{"formula": "TlBa₆Ag₃Te₁₄", "sg": "P6₃/mcm, No. 193", "xc": "r2SCAN+rVV10", "shear elastic modulus [GPa]": 20, "E [GPa]": 50}
{"formula": "Cs2BaW2O8", "sg": "C2/c", "xc": "r2SCAN", "magnetic moment [Bohr magnetons per atom]": 0.00}
{"formula": "Li₂NiFeO₄", "sg": "P2/m, No. 10", "xc": "r2SCAN+U", "mass per unit volume [g/cm³]": 4.55, "formation energy with respect to competing phases [meV per atom]": 37, "density of states at the Fermi level [per eV per atom]": 0.25}
{"formula": "PdBe₂", "sg": "I4/mmm, No. 139", "case": "spin-orbit: if heavy", "xc": "r2SCAN", "ω_log (r2SCAN, with any SOC correction) [meV]": 21.3, "defect-free London length λ_L calculated with r2SCAN, including the spin-orbit correction if any [nm]": 32, "r2SCAN superconducting coherence length in the clean limit, including any spin-orbit correction [nm]": 295, "r2SCAN Fermi-surface spread of the superconducting gap Δ_k, including any spin-orbit correction [%]": 49, "electron–phonon coupling constant times mean square phonon energy (r2SCAN, including any spin–orbit correction) [meV²]": 620}